First-principles data

Crystal, Space group, Method, Volume [Å³ per atom]
orthorhombic Ge2Se2SnTe, Cmc21, DFT-r2SCAN, 28.5